DFT results

| compound | symmetry | system | functional | volume per atom [Å^3/atom] |
|---|---|---|---|---|
| ordered PbZr0.5Hf0.5O3 | R3m, no. 160 | -0.8% uniaxial strain along [0001] | r²SCAN | 14.4 |
| AgCuO | Cmme, no. 67 | - | GGA-PBE | 15.9 |